Calculated properties

## formation of W(SiCl<sub>2</sub>CH<sub>3</sub>)(CH<sub>3</sub>)<sub>5</sub> from W(CH<sub>3</sub>)<sub>6</sub> and SiCl<sub>2</sub> via gas-phase insertion
PW6B95-D3(BJ)//ωB97X-D3(BJ) (ωB97X-V for some structures) results
remark: the same calculation in ωB97M-V missed its lab check on activation energies
H(TS) − H(separated reactants) at 298 K on the singlet (S = 0) surface: -16.1 kJ/mol

## amorphous Ga-Zn-O with Ga:Zn = 1:1, O atom (bonded to 2 Ga and 1 Zn; 3.74 Å from the defect) at an O vacancy holding one H (charge +1; as H on metal; the missing O was bonded to 2 Ga and 1 Zn; nearest metals Ga at 1.8 Å, Zn at 2.0 Å, Ga at 2.8 Å, Ga at 3.5 Å and Ga at 3.6 Å)
LAK on r2SCAN geometries results
remark: such values missed their lab check; a learned potential made the glass
oxygen-17 quadrupolar coupling C_Q: 5.25 MHz

## monoclinic Ga<sub>2</sub>O<sub>3</sub>, S–H complex (S<sub>O</sub>–H<sub>i</sub>), O site, CN = 3 (Ga), d<sub>avg</sub> = 1.91 Å, M = 1 μB (q = +2), 0 μB (q = +1)
r2SCAN results
remark: one charge is never the lowest (negative U); the pair isn't bound at some charges; the host also self-traps holes; such energies were too low in their lab check
vertical photoionisation energy for hole release from charge state +2: 0.94 eV

## 4H-SiC (space group P6<sub>3</sub>mc, No. 186), C–Mg complex (C<sub>Si</sub>–Mg<sub>Si</sub>), 4H polytype, charge -1, spin 1/2, on the quasi-cubic site of Si and the quasi-cubic site of Si, about C1 symmetry, nucleus: C with 1 C at 1.57 Å, 2 Si at 1.92 to 1.93 Å and 1 Mg at 2.26 Å, with the most spin
PBEsol on HSE06 geometries results
isotropic ¹³C hyperfine coupling constant: 45.9 MHz
axial component b of the carbon-13 hyperfine tensor (A∥ = a + 2b): 46.0 MHz
spin density integrated over the atom's Voronoi cell: 0.485 electrons

## GaAs (space group F-43m, No. 216), Fe replacing Ga at the As-core Frank partial of vacancy type, partial with b = 1/3⟨111⟩ bounding a (111) stacking fault, ξ ∥ ⟨110⟩, lowest-energy core of those found, 1 defect per 16.0 Å of line length
r2SCAN results
nearest-neighbour distance of Fe in the bulk, charge state -1: 2.42 Å
Löwdin partial charge of Fe in the bulk for the -1 charge state: 0.96 e
Hirshfeld moment on the Fe atom in the bulk crystal (q = -1): 3.33 Bohr magnetons

## amorphous In-Zn-O with In:Zn = 2:1, O atom (bonded to 1 In and 3 Zn at 1.92 to 2.18 Å), defect-free, melt-quenched sample 4
LAK on r2SCAN geometries results
remark: such values missed their lab check; a learned potential made the glass; the sign means little, as η is near 1
oxygen-17 quadrupolar coupling C_Q: -2.29 MHz

## OH-bearing a-SiO<sub>2</sub> + 0.7 HCl(ads)/nm² in a rearranged geometry, removal of one surface atom as H2O(g), periodic surface cell, 1.45 nm² in area
rev-vdW-DF2//r2SCAN+rVV10 results
remark: not checked against measurements; a rebuilt layer, which a real surface needn't reach; an upper bound; one patch of a glass that a learned potential made
removal energy of the most easily removed site found, with surface species providing any ligands: 0.99 eV

## monoclinic HfO<sub>2</sub>, interstitial Ir (Ir<sub>i</sub>), charge 0, spin 1/2, about C1 symmetry, nucleus: Ir with 4 O at 2.07 to 2.47 Å and 4 Hf at 2.51 to 2.83 Å, part of the defect and with the most spin
PBEsol on HSE06 geometries results
remark: transition-metal guests' couplings missed their lab check; this charge is never the stable one; much of the isotropic part may be the PAW potential's error; the PAW potential made test molecules' isotropic parts too large; the orbital term is left out, and may be large; the isotropic part lacks core polarization
A<sub>iso</sub>(¹⁹³Ir): 217 MHz

## reaction TaHCp2* → TaCp2* + H* on N-terminated ε-TaN(10-11)
harmonic transition-state theory on RPBE//rev-vdW-DF2 results
remark: an adsorbate's ring lies on the surface, and has nearly left its metal
log10 k<sub>fwd</sub> (s⁻¹) at 200 °C: 8.5
log10 k<sub>fwd</sub> (s⁻¹) at 300 °C: 9.4
log10 k<sub>fwd</sub> (s⁻¹) at 400 °C: 10.0

## (CH₃)₂NNH₂* → N(CH₃)₂* + NH₂* over Ru(0001) precovered with 4-isopropyltoluene at 0.6 nm⁻², 1.59 nm² cell, cymene: p-cymene
RPBE//rev-vdW-DF2 results
barrier height from the adsorbed reactant to the transition state: 0.27 eV

## aqueous [Ru(C2H8N2)2(H2O)2]²⁺, octahedral, singlet, ligand bound by 4 amine N; ligand, in any protonation state: ethylenediamine
B3LYP-D4/C-PCM with no outer waters results
max. harmonic vib. freq.: 3822 cm^-1

## Rh(CH2CHCHCH2)Cp adsorbed on Rh(100)
optB88-vdW//rev-vdW-DF2 results
remark: the same calculation in rev-vdW-DF2 missed its lab check on binding energies; an adsorbate's ring lies on the surface, and has nearly left its metal
adsorption free energy in the harmonic approximation at 200 °C and 10 Pa: -2.57 eV
adsorption free energy in the harmonic approximation at 300 °C and 10 Pa: -2.27 eV
adsorption free energy in the harmonic approximation at 400 °C and 10 Pa: -1.99 eV

## beta-Si<sub>3</sub>N<sub>4</sub> (space group P6<sub>3</sub>/m, No. 176), B–C complex (B<sub>Si</sub>–C<sub>N</sub>), N site, CN = 3 (Si), d<sub>avg</sub> = 1.73 Å, M = 0 μB (q = +2), 1 μB (q = +1)
DD-r2SCAN results
remark: such values missed their lab check
Franck–Condon relaxation energy in charge state +2 after a vertical transition from charge state +1: 1.05 eV
S<sub>HR</sub> in charge state +2, from the geometry of charge state +1: 27
effective phonon energy at charge +2, +2/+1 configuration coordinate: 33 meV
Franck–Condon relaxation energy in charge state +1 after a vertical transition from charge state +2: 2.20 eV
S<sub>HR</sub> in charge state +1, from the geometry of charge state +2: 37
effective phonon energy at charge +1, +2/+1 configuration coordinate: 57 meV

## carbon on the oxygen site with added hydrogen near the interface of a-Al<sub>2</sub>O<sub>3</sub> on a-InGaZn<sub>4</sub>O<sub>7</sub>, depth in a-Al<sub>2</sub>O<sub>3</sub> = 0.3 Å, relative to interface 1
r2SCAN results
remark: one site in one model; not checked against measurements
binding energy of H relative to a free H atom (positive if bound), charge state +1 before and after binding: 3.40 eV
binding energy of H relative to a free H atom (positive if bound), charge state 0 before and after binding: 2.78 eV
binding energy of H relative to a free H atom (positive if bound), charge state -1 before and after binding: 3.66 eV

## one Y interstitial in porous carbon-doped oxide (SiCOH) with a methyl-to-Si ratio of 2/3, Fermi energy at midgap
r2SCAN+rVV10 on r2SCAN geometries results
remark: not checked against measurements; the glass is a bond-switching model; a higher charge may be more stable
equilibrium charge state: 1 e

## GaAlAs<sub>2</sub>:S (P-4m2, 6.25% of As sites, [S] = 1.4×10²¹ cm⁻³), ordered alloy, periodically repeated neutral dopants, lattice constants fixed at the undoped r2SCAN values, no SOC
HSE06 on r2SCAN geometries results
remark: not checked against measurements
electron–dopant scattering potential (rms matrix element × cell volume) for states 1.11 Å⁻¹ apart and 0.00 eV from the band edge: 63 eV Å³

## gaseous SiH2(OMe)2, name: dimethoxysilane
binary-encounter-Bethe (BEB) theory on G0W0 levels//ωB97X-D3(BJ) results
remark: not checked against measurements
Maxwellian EII rate coefficient at kT_e = 2 eV: 1.7e-16 m³/s
Maxwellian EII rate coefficient at kT_e = 3 eV: 1.7e-15 m³/s
Maxwellian EII rate coefficient at kT_e = 5 eV: 1.3e-14 m³/s
Maxwellian EII rate coefficient at kT_e = 10 eV: 7.9e-14 m³/s

## dissociation of adsorbed SiHI<sub>3</sub> into adsorbed SiI<sub>3</sub> and H on the Co/Si-terminated CoSi<sub>2</sub>(110) surface
r2SCAN+rVV10//rev-vdW-DF2 results
remark: the same calculation in rev-vdW-DF2 missed its lab check; it probably has a faster way to split; the saddle is mainly another motion than the bond's breaking
barrier height from the adsorbed reactant to the transition state: 0.35 eV
saddle-point energy with respect to the gaseous reactant: -0.87 eV

## gas-phase Ta(CH<sub>3</sub>O)<sub>5</sub> + SiH<sub>4</sub> silylation product complex before separation into Ta(CH<sub>3</sub>O)<sub>4</sub>(SiH<sub>3</sub>) and CH<sub>3</sub>OH, multiplicity = 1
PW6B95-D3(BJ)//ωB97X-D3(BJ) results
remark: not checked against measurements
enthalpy change from the free reactants at 298 K: 73.6 kJ/mol

## amorphous InGaZnO_x (In/Ga/Zn molar ratio 2/1/1), O atom (neighbours Ga at 1.82 Å (which has 4 O), Zn at 1.99 Å (4 O), In at 2.09 Å (5 O); 2.85 Å from the defect) at an O vacancy (charge +2; the missing O was bonded to 2 In and 1 Ga; nearest metals In at 2.2 Å, Ga at 2.9 Å, Zn at 3.2 Å, In at 3.4 Å and Ga at 3.8 Å), 1 eV broadening applied, energy calibrant: measured ZnO peak
r2SCAN with a full core hole results
remark: such values missed their lab check; a learned potential made the glass
oxygen K-edge photoabsorption onset (defined by σ reaching 0.25 Mb): 531.38 eV
center of gravity of the O K-edge absorption from 528 to 548 eV: 538.47 eV
E<sub>peak</sub> (O K-edge XAS, peak 1 of 3): 535.8 eV
position of the 2nd of 3 oxygen K-edge absorption peaks: 538.0 eV
energy position of peak 3 of 3 in the O K-edge absorption spectrum: 542.0 eV

## NiSi (MnP-type), (011) twin boundary, W on Ni site, most favorable segregation site, 1 solute per 0.66 nm²
r2SCAN results
d<sub>min</sub>(W-Si) at the W solute: 2.34 Å
d<sub>min</sub>(W-Ni) at the W solute: 2.70 Å
Bader charge of the W solute: 0.12 e
tungsten solute atomic volume from Voronoi analysis: 12.9 Å^3

## polar orthorhombic (Pca21) Hf0.25Zr0.75O2 with Mg on 3.12% of the cation sites and compensating vacancies on 1.56% of the O sites, stress-free, one quasi-random Zr24Hf7MgO63 cell, single domain, axis 1 the long one and 3 along the polarization as counted from fluorite
r2SCAN results
remark: not checked against measurements
elastic stiffness constant C<sub>44</sub>: 82 GPa
elastic stiffness constant C<sub>55</sub>: 76 GPa
elastic stiffness constant C<sub>66</sub>: 114 GPa

## amorphous Al<sub>2</sub>O<sub>3</sub>/amorphous InGaZnO<sub>4</sub> heterostructure, Ga atom (bonded to 4 O at 1.79 to 1.88 Å; 3.1 Å from the defect's centre; 0.3 Å into the amorphous InGaZnO4 from the interface) at an O vacancy with added H (charge +3; 2.1 Å into the amorphous InGaZnO4 from the interface) in a stack
HSE06 results
remark: one small model of the interface; includes a wider rearrangement of the stack; an unsure alignment; atoms move off their sites; the passivant doesn't stay bonded at the defect
ground-state intrinsic atomic orbital charge q<sub>IAO</sub> of Ga: 1.13 e

## Pd_3 cluster on a 1T-SnS<sub>2</sub> monolayer, putative global minimum, unreacted with the surface
rev-vdW-DF2 results
remark: the same calculation in r2SCAN+rVV10 missed its lab check; rests on an intact structure that is metastable against reacting with the surface
E<sub>b</sub>/n relative to isolated adatoms (positive = attractive): -0.31 eV
detachment energy of one atom to an isolated adatom: -0.36 eV
formation energy per atom with respect to bulk metal: 0.92 eV
E<sub>b</sub>/n relative to isolated gas-phase atoms (positive = bound): 3.10 eV

## polar orthorhombic (Pca21) Hf0.5Zr0.5O2 with La on 6.25% of the cation sites and Ta on 6.25% of the cation sites, (001) film at +2% biaxial strain, one quasi-random Hf14Zr14La2Ta2O64 cell, uniform polarization reversal with the polar and spacer layers swapping roles
r2SCAN+rVV10 results
transition-state cell volume normalized per cation site: 35.50 Å^3
calculated bandgap energy (at the transition state): 4.28 eV

## CaF<sub>2</sub> (space group Fm-3m, No. 225), migration of the Li<sub>Ca</sub>–V<sub>Ca</sub> pair, path: the lowest for long-range travel, charge -3
HSE06 results
remark: the pair may not be bound; not checked against measurements
lowest principal value of the migration dipole tensor, P<sub>saddle</sub> − ⟨P<sub>ground</sub>⟩ with the ground state averaged over its orientations (positive when it dilates the lattice): -3.4 eV
intermediate principal value of the saddle-point elastic dipole tensor relative to the orientation-averaged ground state (positive = expansive): 4.1 eV
largest eigenvalue of ΔP<sub>ij</sub> = P<sub>ij</sub>(saddle) − ⟨P<sub>ij</sub>(ground state)⟩ averaged over orientations (positive for lattice expansion): 12.3 eV

## amorphous InGaZnO_x (In/Ga/Zn molar ratio 4/1/1), In atom (bonded to 6 O; 3.11 Å from the defect) at interstitial H (charge -1; as a hydroxyl; nearest metals Zn at 2.4 Å, In at 2.5 Å, Zn at 2.7 Å, In at 2.8 Å and In at 3.0 Å)
r2SCAN results
remark: such values missed their lab check, which had only other elements; a learned potential made the glass; it may ionize in a larger cell; metals trap two of the electrons, and in HSE06 such forms are almost never as stable as charge +1
nuclear quadrupole interaction constant C_Q(¹¹⁵In): -206 MHz
EFG tensor asymmetry: 0.03

## glassy In<sub>2</sub>O<sub>3</sub>, In atom (bonded to 4 O; 3.99 Å from the defect) at an O vacancy (charge +2; the missing O was bonded to 3 In; nearest metals In at 2.3 Å, In at 2.4 Å, In at 3.3 Å, In at 3.4 Å and In at 4.0 Å)
HSE06 on r2SCAN geometries results
remark: such values missed their lab check, which had only other elements; a learned potential made the glass; includes a lasting rearrangement of the glass
nuclear quadrupole interaction constant C_Q(¹¹⁵In): 277 MHz

## SiGe (F-43m) at 6.25% Cd occupancy of the Ge site (1.5×10²¹ Cd atoms per cm³), ordered alloy, periodically repeated neutral dopants, lattice constants fixed at the undoped r2SCAN values, no SOC
TASK on r2SCAN geometries results
remark: not checked against measurements
hole–dopant scattering potential (rms matrix element × cell volume) for states 0.80 Å⁻¹ apart and 0.36 eV from the band edge: 240 eV Å³

## Mo<sub>2</sub>C (space group Pbcn, No. 60), Cl bound to the C vacancy, vacancy creation plus Cl insertion beside 6 Mo, HCl dissociating to supply Cl and give off H<sub>2</sub>, removed C at the pure element's chemical potential
r2SCAN+rVV10 on rescaled r2SCAN geometries results
remark: not checked against measurements
E<sub>sol</sub> (no ZPE): 5.27 eV
energy of dissolution (r2SCAN ZPVE included): 5.28 eV

## one Sc atom on a free-standing octahedral (1T) PtS<sub>2</sub> monolayer missing one S atom from the upper face and a nearest S atom from the lower face
rev-vdW-DF2 on r2SCAN+rVV10 geometries results
remark: the same calculation in r2SCAN+rVV10 missed its lab check; the empty opening is metastable
transition-state energy relative to the isolated atom, for passage through the sheet: -5.93 eV
transition-state energy for passing through the sheet, relative to an adatom on the pristine sheet: -1.58 eV

## surface reaction CH<sub>3</sub>O(ads) + NH<sub>3</sub>(ads) → CH<sub>3</sub>OH(ads) + NH<sub>2</sub>(ads) on Hf/N-terminated HfN(100)
rev-vdW-DF2 results
remark: this method missed its lab check; a lower minimum lies just before the saddle
activation barrier with respect to the separately adsorbed reactants: 1.03 eV